Computed values

[rev-vdW-DF2] reaction Si2H6* → 2 SiH3* on Si-terminated NiSi2(111) precovered with 3.3 acac per nm², 1.54 nm² cell, acac: acetylacetonate: Si-Si distance in the transition state (breaking bond) = 2.69 Å, magnitude of the transition state's imaginary frequency (rigid slab) = 195 cm-1, net Bader charge on the adsorbate in the transition state = -0.46 e, zero-point correction to the forward barrier = -0.04 eV
[rev-vdW-DF2] reaction Si2H6* → 2 SiH3* on Mo/Si-terminated tetragonal MoSi2(110) (remark: it probably has a faster way to split): Si-Si distance in the transition state (breaking bond) = 3.24 Å, magnitude of the transition state's imaginary frequency (rigid slab) = 201 cm-1, net Bader charge on the adsorbate in the transition state = -0.32 e, zero-point correction to the forward barrier = 0.00 eV
[rev-vdW-DF2] elementary step SiH2SiH2* → 2SiH2* on NiSi(111) (Ni/Si-terminated): Si-Si distance in the transition state (breaking bond) = 2.97 Å, magnitude of the transition state's imaginary frequency (rigid slab) = 70 cm-1, net Bader charge on the adsorbate in the transition state = 0.23 e, zero-point correction to the forward barrier = -0.02 eV
[rev-vdW-DF2] SiHSiH* dissociation to 2 SiH* on Mo(321): Si-Si distance in the transition state (breaking bond) = 4.04 Å, magnitude of the transition state's imaginary frequency (rigid slab) = 97 cm-1, net Bader charge on the adsorbate in the transition state = -0.68 e, zero-point correction to the forward barrier = 0.00 eV